Calculated properties

With HSE06, we obtain for MgCd5Cl12 [C2/m, monoclinic] a calculated energy gap including spin-orbit interaction of 5.14 eV.
Calculations on BaSrGa [C2/m] with r2SCAN yield an enthalpy of formation of -0.31 eV/atom.
With r2SCAN, we obtain for ScFe4B4 [P21/m, monoclinic] a density of states at the Fermi energy of 0.47 per eV per atom.
Calculations on K2SnTe3O12 [R-3m] with r2SCAN yield a closest Te–O contact distance of 1.88 Å, a closest Sn–O contact distance of 2.04 Å and a closest K–O contact distance of 2.99 Å.